vdW-DF2 predicts that Ag_Pt (next to 2 Co, 4 Fe, 2 Ni and 4 Pt) in Fe4Co2Pt5Ni5 in Amm2 (1 out of 10) (remark: doubtful: it includes the strain energy of another functional's geometry) has a substitution energy of 1.04 eV.
r²SCAN gives a (110)-oriented surface of Mo2RhNi in Pmmm (film 6.6 angstroms in thickness) a surface energy of 2.60 J/m².
r²SCAN predicts that a neutral Pt-on-Sc antisite in ScPt2Zn in I4/mmm (32-atom cell) has a density of states within about 0.4 eV of the Fermi level of 0.274 states/eV per atom.
DFT-LDA gives Ba2SiSe2S3 in Cm (remark: doubtful: it includes the strain energy of another functional's geometry) an energy of mixing from Ba2SiSe5 and Ba2SiS5 in the Cm structure of -19.19 meV/atom.
EAM (force field) gives a (010)-oriented surface of W3Mo2Ni in Amm2 (film 6.4 angstroms in thickness) a surface energy of 2.63 J/m².
r²SCAN predicts that a (100)-oriented surface of MgCd2Hg2Se5 in I-4m2 (film 6.5 angstroms in thickness) has a mean distance to the nearest neighbour of 2.596 Å, a distance between the film's outermost nuclei of 4.772 Å and a shortest distance between two atoms of 2.509 Å.
r²SCAN gives a (11-20)-oriented surface of Ga3AlAs4 in P3m1 (film 10.0 angstroms in thickness) a surface energy of 0.67 J/m².
GGA-PBEsol predicts that Co3CuAl4 in P4/mmm has a density of states within about 0.4 eV of the Fermi level of 0.419 states/eV per atom.